DFT results

compound  system  theory  remark  result
rearranged form of amorphous HfO2 with F  recoil ejection of HfF from the surface, kick along the outward normal to the group HfF as a whole, which has 2 Hf-O and 3 Hf-F bonds to the surface and whose Hf lies 1.90 Å below the highest atom, 1.19 nm² cell at 0 K  HSE06 on r2SCAN geometries  not checked against measurements; a learned potential made the glass  energy to remove a neutral HfF fragment to infinity without any relaxation 20.33 eV
initially clean Al(110) with 8.9 Br atoms added per nm²  recoil ejection of Br from the surface, PKA: outermost Br with 1 Br–Al bond to the surface, direction: outward normal, cell: 0.90 nm², temperature: 0 K  PBEsol on r2SCAN geometries  the same calculation in r2SCAN missed its lab check on differences between elements' cohesive energies  E_removal (neutral Br to infinite separation, unrelaxed) 4.41 eV